{"compound": "zinc-blende CdTe", "space_group": "F-43m", "system": "interstitial H", "method": "r2SCAN+rVV10", "Bader charge of the H atom (defect charge +1) [e]": -0.23, "Bader charge of the H atom (defect charge -1) [e]": -0.45}